Within HSE06@PBE, an atomically thin sheet of BiSbSeTe$_{2}$ (R3m) (3 layers) is found to have a calculated E$_{g}$ of 0.48 eV.
Within RPBE+D3, AuLiGa (F-43m) is found to have a density of states within about 0.2 eV of the Fermi energy of 0.427 states/eV per atom and an average Fermi velocity of 8.828 10⁵ m/s.